{"compound": "hexagonal PtS₈W₃", "space_group": "P6̄m2, No. 187", "method": "r2SCAN+rVV10", "remark": "doubtful: it includes the strain energy of another functional's geometry", "energy of formation [eV/atom]": -0.66}
{"compound": "tetragonal CoFe₂Pd₅", "space_group": "P4/mmm, No. 123", "method": "PET-OMat-S (machine-learned potential)", "energy of formation [eV/atom]": -0.07}
{"compound": "monoclinic HfS₄V", "space_group": "Pc, No. 7", "method": "DFT-PBE", "energy of formation [eV/atom]": -1.03}
{"compound": "NiZnPb2", "space_group": "P-3m1", "method": "PET-OMat-S (machine-learned potential)", "energy of formation [eV/atom]": 0.06}
{"compound": "tetragonal Mo₂N₅Ti₂V", "space_group": "I4mm, No. 107", "method": "DFT-PBEsol", "energy of formation [eV/atom]": -1.15}
{"compound": "trigonal AuCl₆MnRb₂", "space_group": "P3̄m1, No. 164", "method": "MACE-MPA-0 (machine-learned potential)", "energy of formation [eV/atom]": -1.31}
{"compound": "FeAu3", "space_group": "Pm-3m", "method": "DFT-PBE", "remark": "not the ground state", "energy of formation [eV/atom]": 0.19}
{"compound": "monoclinic Ge₇Sn₅", "space_group": "C2, No. 5", "method": "DFT-PBEsol", "energy of formation [eV/atom]": 0.11}
{"compound": "Fe2Ir2O7", "space_group": "Fd-3m", "method": "PBE+U", "energy of formation [eV/atom]": -1.28}
{"compound": "tetragonal KMgN₂Sc", "space_group": "P4̄m2, No. 115", "method": "PET-OMAD-S+D3(BJ) (machine-learned potential)", "energy of formation [eV/atom]": -0.95}
{"compound": "Au2Cu2InSb", "space_group": "I4mm", "method": "DFT-PBEsol", "energy of formation [eV/atom]": -0.09}
{"compound": "MoSeTe", "space_group": "P63mc", "method": "DFT (LDA)", "remark": "doubtful: it includes the strain energy of another functional's geometry", "energy of formation [eV/atom]": -0.46}
{"compound": "cubic SrVO3", "space_group": "Pm-3m", "system": "spins ferromagnetic", "method": "LAK", "remark": "doubtful", "energy of formation [eV/atom]": -3.11}
{"compound": "rhombohedral BiLaO₆Ti₂", "space_group": "R32, No. 155", "method": "DFT-PBE", "energy of formation [eV/atom]": -2.61}
{"compound": "trigonal Ba₃Hf₂O₉Sn", "space_group": "P3̄m1, No. 164", "method": "DFT-r2SCAN", "remark": "doubtful: it includes the strain energy of another functional's geometry", "energy of formation [eV/atom]": -3.33}
{"compound": "LiBiCl4", "space_group": "C2/m", "method": "MACE-MPA-0+D3(BJ) (machine-learned potential)", "energy of formation [eV/atom]": -1.46}